Computed values

| Compound | Space group | Method | Result |
|---|---|---|---|
| ZrTiB4 | Immm | MS-B86bl | V/N 10 Å³ per atom |
| BaPtZn | P6₃/mmc | DFT-r2SCAN | unit cell dimension a 4.434 Å; c 9.187 Å; theoretical density 8.446 g/cm³; nearest-neighbor distance averaged over all atoms 2.853 Å; shortest Pt nearest-neighbour distance 2.560 Å; longest Pt bond length in the first coordination shell 2.560 Å |
| magnesium silicon nitride | Cm | DFT-r2SCAN | V/N 11 Å³ per atom |
| WCu₂Ni | Pmmm | DFT-PBEsol | V/N 12 Å³ per atom |